Computed values

ordered CdSe$_{0.25}$Te$_{0.75}$ in Cm | LDA (remark: doubtful: it includes the strain energy of another functional's geometry) | E − E(Pm): 0.34 meV per atom
wurtzite GeC in P63mc | r2SCAN | E − E(Pm): -454.4 meV per atom
TaNbCN in Amm2, started as Amm2 | PBEsol | E − E(Pm): 5.65 meV per atom
SiGe in P63/mmc | optB86b-vdW (remark: doubtful: it includes the strain energy of another functional's geometry) | E − E(Pm): 323.1 meV per atom
CdZnS2 in P-4m2 | SevenNet-0 (machine-learned potential) | E − E(Pm): -9.63 meV per atom